Computed values

PET-MAD-S 1.6 (machine-learned potential) predicts that K3RbF2Cl2 in Pm (remark: doubtful: the cell and its end members may not have kept one structure) has an alloy formation enthalpy from the Pma2 parent compounds Rb2FCl and K2FCl of -10.06 meV/atom.